Computed values

Task: estimate the rev-vdW-DF2 result for the elementary step cyclo[CH(SiCl)CHCHCHCH]_ads → cyclo[CH(Si)CHCHCHCH]_ads + Cl_ads at the Si-terminated TaSi₂(101̄2) surface.
Answer: length of the breaking Cl-Si bond in the transition state 3.03 Å, absolute value of the transition-state imaginary frequency, frozen slab 55 cm⁻¹, q_ads(TS), net Bader charge -1.99 e and change in forward activation energy on including zero-point energy -0.02 eV

Q: What does rev-vdW-DF2 give for the W(C₂H₅)Cl₅/W(110) adsorption system (remark: some starts fell apart, so it may be short-lived)?
A: The total net Bader charge summed over the adsorbate atoms is -1.14 e, the adsorption-induced work function shift Δφ for a surface area of 1.14 nm² per adsorbate is -0.07 eV and the wavenumber of the stiffest harmonic adsorbate mode is 3008 cm⁻¹.

Task: estimate the PBEsol on rescaled r²SCAN geometries result for one P atom captured by the Cu monovacancy in Al2 Cu1 in I4/mcm (P adjacent to 2 Cu and 8 Al, including the cost of creating the Cu vacancy, relative to gas-phase P2 and pure copper) (remark: not checked against measurements).
Answer: solution energy without ZPE correction -0.40 eV and dissolution energy with r2SCAN zero-point correction -0.39 eV

Q: What does DD-r²SCAN give for Na_Mg in Mg1 O1 (ground-state structure at each charge state q) (remark: not checked against measurements)?
A: The principal value of the isotropic elastic dipole tensor, P, for q = -1 and EF = E_VBM (positive = expansive) is 6.0 eV.